{"formula": "Mn3Cr5Fe3Si5", "sg": "R3m", "case": "+3% biaxial strain in the (0001) plane, other dimensions held", "xc": "PBEsol+DMFT", "largest lasting magnetic moment of any d shell in the paramagnetic regime [Bohr magnetons]": 2.825, "max. instantaneous d moment [Bohr magnetons]": 3.152}
{"formula": "Fe3GaSn2", "sg": "P6/mmm", "xc": "PBEsol+DMFT", "remark": "not the ground state", "largest lasting magnetic moment of any d shell in the paramagnetic regime [Bohr magnetons]": 1.481, "max. instantaneous d moment [Bohr magnetons]": 2.143, "ratio of the quasiparticle effective mass to the band mass": 3.808}
{"formula": "FeInO4", "sg": "P21/c", "xc": "PBEsol+DMFT", "largest lasting magnetic moment of any d shell in the paramagnetic regime [Bohr magnetons]": 2.899, "max. instantaneous d moment [Bohr magnetons]": 3.162}
{"formula": "cubic CrFe3S4", "sg": "P-43m, no. 215", "xc": "PBEsol+DMFT", "largest lasting magnetic moment of any d shell in the paramagnetic regime [Bohr magnetons]": 1.028, "max. instantaneous d moment [Bohr magnetons]": 2.066, "ratio of the quasiparticle effective mass to the band mass": 2.171}
{"formula": "SrCrO2", "sg": "P4/mmm", "case": "+1% biaxial strain in the (100) plane", "xc": "PBEsol+DMFT", "largest lasting magnetic moment of any d shell in the paramagnetic regime [Bohr magnetons]": 3.824, "max. instantaneous d moment [Bohr magnetons]": 3.897}
{"formula": "Co3GaAl2", "sg": "I4/mmm", "case": "I4/mmm order with 67% unlike pairs", "xc": "PBEsol+DMFT", "largest lasting magnetic moment of any d shell in the paramagnetic regime [Bohr magnetons]": 0.169, "max. instantaneous d moment [Bohr magnetons]": 1.340, "ratio of the quasiparticle effective mass to the band mass": 1.420}
{"formula": "tetragonal Ba2Cu2NiO2Se2", "sg": "I4/mmm, no. 139", "xc": "PBEsol+DMFT", "largest lasting magnetic moment of any d shell in the paramagnetic regime [Bohr magnetons]": 1.345, "max. instantaneous d moment [Bohr magnetons]": 1.522}
{"formula": "orthorhombic MnPt2Al", "sg": "Cmmm, no. 65", "case": "(010)-plane biaxial strain: +1%", "xc": "PBEsol+DMFT", "remark": "not the ground state", "largest lasting magnetic moment of any d shell in the paramagnetic regime [Bohr magnetons]": 3.757, "max. instantaneous d moment [Bohr magnetons]": 3.876}